Simulation summary

When AgCr2BiBr8 (I422) is calculated with r²SCAN (remark: not the ground state), the magnetic moment per atom is 0.67 Bohr magnetons per atom.